Relaxed structures from a DFT study of Te on Ge's site at the Lomer edge dislocation in Ge (Fd-3m)

They can include metastable forms and reference structures, such as a clean host or a free molecule. Learned potentials proposed many of the starting structures, and made any amorphous part.

The defect in the dipole's cell (Ge559Te), relaxed in r2SCAN:
560
Lattice="19.962 -20.1924 -2.0262 19.9653 20.1924 1.9898 0 0 16.0607" pbc="T T T"
Ge 20.067 -18.029 -0.017
Ge 22.165 -16.577 -0.019
Ge 18.185 -16.545 -0.016
Ge 20.497 -12.267 -0.017
Ge 24.509 -12.265 -0.022
Ge 16.592 -12.211 -0.014
Ge 12.662 -12.088 -0.012
Ge 10.647 -10.764 -0.011
Ge 14.665 -10.765 -0.013
Ge 18.564 -10.792 -0.015
Ge 22.506 -10.817 -0.02
Ge 26.573 -10.841 -0.025
Ge 8.647 -6.769 -0.011
Ge 12.643 -6.771 -0.012
Ge 16.521 -6.608 -0.014
Ge 20.398 -6.493 -0.018
Ge 24.431 -6.452 -0.023
Ge 28.558 -6.308 -0.027
Ge 32.649 -6.311 -0.032
Ge 10.645 -5.472 -0.011
Ge 6.789 -5.25 -0.01
Ge 14.509 -5.265 -0.012
Ge 18.359 -5.059 -0.017
Ge 22.339 -5.036 -0.02
Ge 26.401 -4.956 -0.024
Ge 34.798 -4.951 -0.034
Ge 30.603 -4.772 -0.029
Ge 9.397 -1.302 -0.01
Ge 11.89 -1.313 -0.011
Ge 5.638 -0.802 -0.008
Ge 15.651 -0.826 -0.016
Ge 19.684 -0.753 -0.018
Ge 1.614 -0.73 -0.008
Ge 23.724 -0.7 -0.02
Ge 37.506 -0.688 -0.038
Ge 27.831 -0.556 -0.024
Ge 33.398 -0.553 -0.031
Ge 20.861 13.859 1.771
Ge 18.724 9.308 1.928
Ge 22.683 9.36 1.933
Ge 19.69 -19.429 1.991
Ge 18.368 -15.128 1.992
Ge 22.348 -15.148 1.989
Ge 20.404 -13.693 1.99
Ge 24.434 -13.728 1.986
Ge 16.525 -13.582 1.994
Ge 10.649 -9.428 1.998
Ge 14.665 -9.425 1.994
Ge 18.563 -9.398 1.992
Ge 22.505 -9.366 1.988
Ge 26.573 -9.341 1.983
Ge 30.596 -9.34 1.979
Ge 8.638 -8.097 2
Ge 12.66 -8.101 1.996
Ge 16.59 -7.979 1.994
Ge 20.493 -7.919 1.99
Ge 24.505 -7.916 1.985
Ge 28.58 -7.822 1.981
Ge 10.642 -4.171 1.998
Ge 6.867 -3.891 2
Ge 14.421 -3.904 1.996
Ge 18.175 -3.643 1.99
Ge 22.157 -3.604 1.987
Ge 26.269 -3.496 1.984
Ge 34.95 -3.493 1.975
Ge 30.61 -3.239 1.98
Ge 8.873 -2.59 1.998
Ge 12.417 -2.601 1.997
Ge 5.201 -2.195 2.002
Ge 16.101 -2.22 1.992
Ge 20.052 -2.158 1.99
Ge 24.071 -2.114 1.988
Ge 37.137 -2.097 1.971
Ge 28.239 -1.971 1.983
Ge 32.978 -1.965 1.977
Ge 8.277 1.981 2.001
Ge 13.007 1.966 1.993
Ge 4.119 2.126 2.008
Ge 17.176 2.104 1.988
Ge 21.199 2.146 1.987
Ge 25.155 2.213 1.984
Ge 36.077 2.223 1.975
Ge 28.842 2.599 1.98
Ge 32.388 2.599 1.98
Ge 10.639 3.244 1.997
Ge 6.307 3.511 2.002
Ge 14.978 3.487 1.991
Ge 19.092 3.59 1.987
Ge 23.078 3.63 1.984
Ge 26.833 3.897 1.981
Ge 34.392 3.903 1.978
Ge 30.613 4.173 1.98
Ge 8.62 7.829 1.999
Ge 12.653 7.817 1.994
Ge 16.707 7.882 1.979
Ge 20.751 7.885 1.985
Ge 24.68 7.963 1.98
Ge 28.601 8.101 1.982
Ge 10.637 9.338 1.996
Ge 14.659 9.335 1.985
Ge 26.594 9.425 1.978
Ge 24.742 13.594 1.963
Ge 16.798 13.728 1.974
Ge 18.852 15.2 1.987
Ge 22.948 15.193 1.973
Ge 20.065 -18.028 4
Ge 22.164 -16.577 3.996
Ge 18.183 -16.544 4
Ge 20.497 -12.267 3.998
Ge 24.51 -12.265 3.993
Ge 16.592 -12.211 4.002
Ge 12.662 -12.088 4.003
Ge 10.646 -10.764 4.006
Ge 14.665 -10.765 4.002
Ge 18.564 -10.792 4
Ge 22.506 -10.817 3.995
Ge 26.573 -10.84 3.991
Ge 8.646 -6.769 4.01
Ge 12.643 -6.771 4.004
Ge 16.521 -6.609 4.002
Ge 20.398 -6.493 3.997
Ge 24.431 -6.452 3.993
Ge 28.558 -6.308 3.99
Ge 32.65 -6.311 3.986
Ge 10.644 -5.472 4.006
Ge 6.789 -5.25 4.01
Ge 14.509 -5.265 4.003
Ge 18.359 -5.059 3.999
Ge 22.339 -5.036 3.995
Ge 26.401 -4.956 3.992
Ge 34.799 -4.951 3.982
Ge 30.604 -4.773 3.987
Ge 9.397 -1.302 4.007
Ge 11.89 -1.312 4.004
Ge 5.639 -0.802 4.014
Ge 15.652 -0.826 3.999
Ge 19.684 -0.753 3.997
Ge 1.613 -0.73 4.02
Ge 23.724 -0.7 3.995
Ge 37.506 -0.688 3.981
Ge 27.831 -0.556 3.991
Ge 33.399 -0.553 3.985
Ge 7.868 0.569 4.008
Ge 13.423 0.554 4.001
Ge 3.764 0.717 4.015
Ge 17.528 0.69 3.997
Ge 21.567 0.742 3.995
Ge 25.6 0.817 3.993
Ge 35.627 0.829 3.983
Ge 29.367 1.309 3.988
Ge 31.861 1.311 3.988
Ge 10.639 4.776 4.005
Ge 14.837 4.944 4
Ge 6.443 4.967 4.011
Ge 18.902 5.017 3.996
Ge 22.898 5.043 3.994
Ge 26.751 5.259 3.99
Ge 34.479 5.266 3.985
Ge 30.615 5.475 3.988
Ge 8.594 6.317 4.007
Ge 12.685 6.305 4.003
Ge 16.81 6.434 3.999
Ge 20.851 6.465 3.995
Ge 24.731 6.596 3.991
Ge 28.613 6.77 3.989
Ge 32.612 6.773 3.985
Ge 18.516 10.638 3.996
Ge 22.86 10.668 3.992
Ge 14.64 10.824 4.002
Ge 26.605 10.76 3.991
Ge 16.676 12.29 3.998
Te 20.718 12.275 3.995
Ge 24.704 12.252 3.991
Ge 12.646 12.368 4.003
Ge 19.102 16.618 3.998
Ge 23.079 16.597 3.994
Ge 21.196 18.073 3.996
Ge 19.692 -19.431 6.007
Ge 18.368 -15.128 6.008
Ge 22.349 -15.148 6.004
Ge 20.405 -13.693 6.005
Ge 24.435 -13.727 6
Ge 16.525 -13.582 6.01
Ge 10.647 -9.427 6.014
Ge 14.665 -9.424 6.01
Ge 18.564 -9.398 6.008
Ge 22.506 -9.366 6.003
Ge 26.575 -9.341 5.999
Ge 30.603 -9.336 5.995
Ge 8.633 -8.101 6.017
Ge 12.659 -8.102 6.011
Ge 16.59 -7.979 6.009
Ge 20.493 -7.919 6.005
Ge 24.506 -7.917 6.001
Ge 28.583 -7.823 5.997
Ge 10.641 -4.17 6.014
Ge 6.864 -3.888 6.02
Ge 14.421 -3.904 6.011
Ge 18.175 -3.643 6.006
Ge 22.157 -3.604 6.002
Ge 26.269 -3.496 5.999
Ge 34.949 -3.495 5.994
Ge 30.611 -3.239 5.995
Ge 8.872 -2.59 6.015
Ge 12.417 -2.601 6.012
Ge 5.196 -2.191 6.025
Ge 16.101 -2.221 6.008
Ge 20.053 -2.158 6.005
Ge 24.072 -2.114 6.003
Ge 37.14 -2.098 5.989
Ge 28.239 -1.97 5.998
Ge 32.979 -1.966 5.992
Ge 8.276 1.98 6.018
Ge 13.007 1.965 6.009
Ge 4.117 2.125 6.025
Ge 17.177 2.103 6.005
Ge 21.199 2.146 6.003
Ge 25.156 2.213 6.001
Ge 36.077 2.224 5.991
Ge 28.842 2.599 5.995
Ge 32.388 2.6 5.995
Ge 10.639 3.244 6.013
Ge 6.307 3.51 6.018
Ge 14.978 3.486 6.009
Ge 19.093 3.59 6.007
Ge 23.078 3.63 6.004
Ge 26.834 3.897 5.998
Ge 34.392 3.904 5.993
Ge 30.613 4.173 5.995
Ge 8.62 7.829 6.016
Ge 12.653 7.818 6.012
Ge 16.708 7.884 6.016
Ge 20.752 7.886 6.003
Ge 24.68 7.962 6.004
Ge 28.601 8.101 5.997
Ge 10.637 9.337 6.014
Ge 14.658 9.336 6.016
Ge 26.593 9.424 6.003
Ge 24.742 13.594 6.019
Ge 16.8 13.728 6.023
Ge 18.853 15.201 6.007
Ge 22.947 15.193 6.014
Ge 18.725 9.309 6.063
Ge 22.684 9.36 6.05
Ge 20.862 13.861 6.219
Ge 20.068 -18.028 8.013
Ge 22.166 -16.577 8.011
Ge 18.185 -16.545 8.014
Ge 20.498 -12.266 8.013
Ge 24.51 -12.265 8.009
Ge 16.592 -12.21 8.017
Ge 12.662 -12.088 8.019
Ge 10.646 -10.765 8.021
Ge 14.665 -10.765 8.017
Ge 18.565 -10.792 8.015
Ge 22.506 -10.816 8.01
Ge 26.574 -10.841 8.006
Ge 8.644 -6.768 8.024
Ge 12.642 -6.771 8.019
Ge 16.521 -6.609 8.017
Ge 20.399 -6.493 8.012
Ge 24.432 -6.452 8.008
Ge 28.56 -6.307 8.004
Ge 32.653 -6.31 8.002
Ge 10.643 -5.473 8.02
Ge 6.782 -5.255 8.024
Ge 14.508 -5.266 8.018
Ge 18.359 -5.059 8.014
Ge 22.34 -5.036 8.011
Ge 26.402 -4.956 8.007
Ge 34.805 -4.955 7.999
Ge 30.606 -4.773 8.002
Ge 9.398 -1.301 8.022
Ge 11.89 -1.312 8.02
Ge 5.64 -0.804 8.032
Ge 15.652 -0.826 8.015
Ge 19.685 -0.753 8.013
Ge 1.613 -0.734 8.034
Ge 23.724 -0.7 8.011
Ge 37.506 -0.686 7.997
Ge 27.831 -0.556 8.006
Ge 33.398 -0.553 8
Ge 7.867 0.57 8.027
Ge 13.423 0.554 8.017
Ge 3.763 0.713 8.032
Ge 17.529 0.69 8.013
Ge 21.568 0.742 8.011
Ge 25.6 0.817 8.009
Ge 35.627 0.829 7.998
Ge 29.367 1.309 8.003
Ge 31.86 1.312 8.002
Ge 10.64 4.777 8.022
Ge 14.835 4.942 8.019
Ge 6.443 4.967 8.026
Ge 18.906 5.021 8.014
Ge 22.895 5.047 8.011
Ge 26.752 5.258 8.006
Ge 34.478 5.266 8
Ge 30.615 5.475 8.003
Ge 8.595 6.316 8.023
Ge 12.686 6.305 8.02
Ge 16.808 6.429 8.028
Ge 20.851 6.474 8.023
Ge 24.734 6.595 8.015
Ge 28.613 6.77 8.006
Ge 32.612 6.774 8.001
Ge 14.66 10.839 8.022
Ge 18.72 10.82 8.028
Ge 22.703 10.8 8.025
Ge 26.597 10.765 8.01
Ge 24.675 12.216 8.02
Ge 16.72 12.269 8.028
Ge 12.657 12.368 8.02
Ge 19.099 16.608 8.033
Ge 23.088 16.586 8.039
Ge 21.199 18.058 8.014
Ge 20.749 12.245 8.068
Ge 19.692 -19.43 10.019
Ge 18.368 -15.128 10.022
Ge 22.349 -15.147 10.019
Ge 20.405 -13.692 10.02
Ge 24.435 -13.727 10.016
Ge 16.525 -13.582 10.024
Ge 10.646 -9.426 10.028
Ge 14.664 -9.424 10.025
Ge 18.564 -9.398 10.023
Ge 22.506 -9.366 10.018
Ge 26.576 -9.34 10.013
Ge 30.605 -9.336 10.009
Ge 8.631 -8.102 10.03
Ge 12.658 -8.102 10.026
Ge 16.59 -7.979 10.024
Ge 20.493 -7.919 10.02
Ge 24.507 -7.917 10.016
Ge 28.584 -7.822 10.012
Ge 10.641 -4.171 10.027
Ge 6.865 -3.89 10.03
Ge 14.422 -3.905 10.026
Ge 18.175 -3.643 10.021
Ge 22.158 -3.604 10.017
Ge 26.27 -3.496 10.014
Ge 34.95 -3.493 10.005
Ge 30.61 -3.238 10.01
Ge 8.872 -2.591 10.028
Ge 12.417 -2.602 10.027
Ge 5.187 -2.205 10.033
Ge 16.101 -2.221 10.022
Ge 20.053 -2.158 10.02
Ge 24.072 -2.114 10.018
Ge 37.142 -2.102 10.001
Ge 28.239 -1.971 10.014
Ge 32.979 -1.966 10.007
Ge 8.28 1.983 10.031
Ge 13.008 1.966 10.025
Ge 4.119 2.126 10.038
Ge 17.178 2.105 10.02
Ge 21.199 2.147 10.018
Ge 25.154 2.214 10.016
Ge 36.077 2.224 10.006
Ge 28.842 2.598 10.011
Ge 32.388 2.599 10.01
Ge 10.641 3.245 10.028
Ge 6.308 3.51 10.033
Ge 14.979 3.485 10.026
Ge 19.093 3.592 10.023
Ge 23.077 3.632 10.019
Ge 26.834 3.897 10.014
Ge 34.392 3.904 10.008
Ge 30.613 4.173 10.01
Ge 8.622 7.83 10.03
Ge 12.659 7.821 10.027
Ge 16.733 7.91 10.022
Ge 20.755 7.914 10.02
Ge 24.668 7.976 10.016
Ge 28.6 8.102 10.013
Ge 10.641 9.338 10.028
Ge 14.667 9.338 10.027
Ge 18.738 9.354 10.027
Ge 22.689 9.388 10.024
Ge 26.593 9.422 10.017
Ge 24.734 13.596 10.022
Ge 16.813 13.739 10.03
Ge 20.85 13.716 10.045
Ge 22.893 15.142 10.024
Ge 18.899 15.161 10.026
Ge 20.065 -18.027 12.027
Ge 22.164 -16.577 12.026
Ge 18.184 -16.544 12.029
Ge 20.498 -12.266 12.029
Ge 24.51 -12.264 12.024
Ge 16.592 -12.211 12.032
Ge 12.662 -12.088 12.034
Ge 10.646 -10.765 12.035
Ge 14.666 -10.765 12.032
Ge 18.565 -10.792 12.03
Ge 22.507 -10.817 12.026
Ge 26.575 -10.841 12.021
Ge 8.644 -6.768 12.036
Ge 12.642 -6.771 12.034
Ge 16.521 -6.608 12.032
Ge 20.398 -6.493 12.027
Ge 24.432 -6.452 12.023
Ge 28.559 -6.307 12.019
Ge 32.653 -6.309 12.013
Ge 10.643 -5.473 12.035
Ge 6.783 -5.256 12.036
Ge 14.508 -5.266 12.033
Ge 18.359 -5.059 12.029
Ge 22.34 -5.036 12.025
Ge 26.402 -4.956 12.022
Ge 34.804 -4.955 12.009
Ge 30.606 -4.773 12.017
Ge 9.398 -1.301 12.035
Ge 11.89 -1.314 12.034
Ge 5.641 -0.803 12.035
Ge 15.652 -0.826 12.03
Ge 19.685 -0.753 12.027
Ge 1.613 -0.735 12.04
Ge 23.725 -0.7 12.026
Ge 37.506 -0.687 12.006
Ge 27.83 -0.556 12.021
Ge 33.398 -0.553 12.014
Ge 7.868 0.57 12.035
Ge 13.422 0.551 12.031
Ge 3.763 0.713 12.043
Ge 17.529 0.689 12.027
Ge 21.568 0.742 12.025
Ge 25.6 0.818 12.023
Ge 35.627 0.829 12.012
Ge 29.367 1.308 12.018
Ge 31.861 1.312 12.018
Ge 10.641 4.778 12.035
Ge 6.444 4.967 12.041
Ge 14.842 4.95 12.03
Ge 18.907 5.028 12.026
Ge 22.894 5.053 12.024
Ge 26.749 5.261 12.02
Ge 34.479 5.266 12.016
Ge 30.615 5.475 12.018
Ge 8.596 6.317 12.038
Ge 12.687 6.306 12.033
Ge 16.814 6.444 12.029
Ge 20.851 6.482 12.025
Ge 24.733 6.601 12.021
Ge 28.614 6.769 12.02
Ge 32.612 6.773 12.016
Ge 14.668 10.842 12.032
Ge 18.735 10.817 12.027
Ge 22.69 10.797 12.022
Ge 26.592 10.767 12.021
Ge 24.665 12.212 12.022
Ge 16.732 12.267 12.029
Ge 20.748 12.26 12.025
Ge 12.661 12.366 12.033
Ge 19.096 16.601 12.028
Ge 23.077 16.568 12.025
Ge 21.197 18.051 12.026
Ge 19.69 -19.428 14.035
Ge 18.368 -15.128 14.038
Ge 22.349 -15.148 14.034
Ge 20.405 -13.693 14.035
Ge 24.434 -13.727 14.03
Ge 16.525 -13.582 14.04
Ge 10.647 -9.427 14.043
Ge 14.665 -9.424 14.04
Ge 18.564 -9.398 14.038
Ge 22.506 -9.366 14.033
Ge 26.575 -9.341 14.028
Ge 30.602 -9.336 14.024
Ge 8.634 -8.101 14.043
Ge 12.659 -8.102 14.041
Ge 16.59 -7.979 14.039
Ge 20.493 -7.919 14.035
Ge 24.506 -7.917 14.031
Ge 28.582 -7.822 14.026
Ge 10.641 -4.171 14.042
Ge 6.864 -3.888 14.04
Ge 14.421 -3.904 14.041
Ge 18.175 -3.643 14.036
Ge 22.157 -3.604 14.032
Ge 26.269 -3.496 14.029
Ge 34.949 -3.495 14.017
Ge 30.61 -3.238 14.024
Ge 8.872 -2.591 14.043
Ge 12.417 -2.601 14.042
Ge 5.196 -2.191 14.041
Ge 16.101 -2.221 14.037
Ge 20.053 -2.158 14.035
Ge 24.072 -2.114 14.033
Ge 37.14 -2.099 14.013
Ge 28.238 -1.97 14.029
Ge 32.979 -1.967 14.022
Ge 8.276 1.98 14.045
Ge 13.006 1.964 14.036
Ge 17.177 2.104 14.033
Ge 21.199 2.147 14.031
Ge 25.155 2.214 14.03
Ge 36.077 2.224 14.021
Ge 28.841 2.599 14.025
Ge 32.388 2.6 14.026
Ge 10.639 3.244 14.042
Ge 6.308 3.51 14.047
Ge 14.977 3.484 14.034
Ge 19.093 3.592 14.031
Ge 23.078 3.632 14.029
Ge 26.834 3.898 14.026
Ge 34.392 3.904 14.024
Ge 30.613 4.173 14.026
Ge 8.622 7.831 14.045
Ge 12.659 7.822 14.04
Ge 16.733 7.91 14.034
Ge 20.755 7.914 14.029
Ge 24.669 7.976 14.027
Ge 28.6 8.102 14.027
Ge 10.641 9.338 14.042
Ge 14.667 9.338 14.035
Ge 18.738 9.354 14.025
Ge 22.689 9.387 14.02
Ge 26.593 9.422 14.026
Ge 24.734 13.596 14.021
Ge 16.813 13.74 14.029
Ge 20.849 13.716 14.007
Ge 22.893 15.142 14.024
Ge 18.899 15.162 14.028
Ge 4.117 2.125 14.05
Ge 13.422 0.554 16.046
Ge 17.528 0.69 16.041
Ge 21.567 0.743 16.039
Ge 25.6 0.817 16.037
Ge 35.627 0.828 16.027
Ge 29.367 1.309 16.033
Ge 31.86 1.312 16.033
Ge 10.639 4.776 16.05
Ge 14.835 4.942 16.041
Ge 18.905 5.021 16.039
Ge 22.895 5.047 16.037
Ge 26.751 5.259 16.035
Ge 34.478 5.266 16.031
Ge 30.615 5.475 16.033
Ge 12.685 6.305 16.045
Ge 16.807 6.429 16.029
Ge 20.851 6.474 16.028
Ge 24.733 6.595 16.028
Ge 28.613 6.77 16.034
Ge 32.612 6.773 16.031
Ge 14.66 10.84 16.042
Ge 18.719 10.819 16.025
Ge 22.703 10.799 16.018
Ge 26.597 10.765 16.032
Ge 20.749 12.243 15.981
Ge 24.675 12.216 16.023
Ge 16.72 12.269 16.03
Ge 12.656 12.369 16.046
Ge 19.099 16.607 16.024
Ge 23.087 16.585 16.011
Ge 21.199 18.058 16.039
Ge 7.867 0.569 16.054
Ge 3.763 0.717 16.059
Ge 6.443 4.967 16.055
Ge 8.595 6.317 16.052
